Simulation summary

Task: estimate the LAK result for AlGaBi2V4O16 (P1) (remark: doubtful: it includes the strain energy of another functional's geometry).
Answer: formation energy referenced to the P-1 phases of GaBiV2O8 and AlBiV2O8 0.974 meV/atom